Calculated properties

At the r²SCAN+D3(BJ)-ATM level, the (101) surface plane of Al$_3$Nb$_5$ (I4/mcm, No. 140) (t$_{film}$ = 9.1 Å) shows a density of states within about 0.2 eV of the Fermi level of 0.885 states/eV per atom. At the r²SCAN level, Ag$_2$In$_3$La$_3$Rh (P-62m, No. 189) shows a volume of 25.1 Å³/atom. According to r²SCAN, the (110) surface of NbMoPt4 (Pmmm) (6.8 Å film) has a mean distance to the nearest neighbour of 2.699 Å, a distance between the film's outermost nuclei of 4.574 Å and a shortest distance between two atoms of 2.631 Å. At the r²SCAN level, AgY$_3$Zn$_2$ (P4/mmm, No. 123) shows a calculated band gap of 0.00 eV. According to TASK, CaMgSi2P4 (I-4) (remark: doubtful) has a mean electron effective mass of 0.75 m_e. According to SCAN+rVV10, the (010) surface plane of ordered Hg$_{0.75}$Zn$_{0.25}$S (Cm, No. 8) (t$_{film}$ = 10.1 Å) has an electron affinity of 4.85 eV. At the MACE-MPA-0 (machine-learned potential) level, the (110) surface plane of CeSi$_2$ (I4$_1$/amd, No. 141) (t$_{film}$ = 8.6 Å) shows a surface energy of 1.04 J/m2. At the MACE-MPA-0 (machine-learned potential) level, La$_2$LiMgRh$_2$Si$_4$ (C222, No. 21) shows a shear modulus (Hill average) of 47.56 GPa, a Young's modulus (Hill average) of 122.3 GPa, a highest zone-centre vibration of the computed cell of 447.8 cm⁻¹, an energy of mixing from MgLaRhSi2 and LiLaRhSi2 in the I-4m2 structure of 6.993 meV/atom, a Poisson's ratio (Hill average) of 0.285 and a longitudinal speed of sound in a polycrystal of 5.301 km/s. According to DFT-LDA, the (11-20) surface plane of BiKSTe (R3m, No. 160) (t$_{film}$ = 4.3 Å) has a calculated smallest direct gap of 2.023 eV. According to HSE, YMnFeGe2 (I-4m2) has a net magnetic moment of 1.34 μB/atom. At the r²SCAN+D3(BJ)-ATM level, CaO$_2$Zn (Pnma, No. 62) shows a hole mass (harmonic mean over directions) of 1.329 m_e. At the r²SCAN+SOC level, the (101) surface plane of Ca$_4$InSb (P4/mmm, No. 123) (t$_{film}$ = 17.2 Å) shows an electron affinity of 2.31 eV.